Simulation summary

Formula  Space group  Method  Remark  Result  observed
B1 beryllia  -  DFT (LDA)  -  one-third of the trace of the high-frequency dielectric tensor 3.671; static refractive index n(0) averaged over directions 1.916; optical birefringence (extraordinary minus ordinary) 0.000  BeO (P63mc): electronic permittivity = 3 (optical dielectric constant); BeO (bromellite, P63mc): size of the birefringence = 0.015 (at 589 nm); BeO (hexagonal, P63mc): refractive index = 1.719 (293 K)
HfZrSe4  P-4m2, No. 115  DFT-PBEsol  -  mean atomic volume 23.1 A^3/atom  -
MoSiC2  P63mc  DFT (LDA)  -  density of states within about 0.2 eV of the Fermi energy 0.351 states/eV per atom; modulus of rigidity (Hill average) 105.5 GPa; E_Hill 274.9 GPa; elastic constant C11 389.8 GPa; elastic constant C12 160.5 GPa; elastic constant C13 130.0 GPa  -
Co5Ni3SiGe3  P3m1, No. 156  DFT (LDA)  doubtful: it includes the strain energy of another functional's geometry  ΔE_f -0.32 eV/atom  -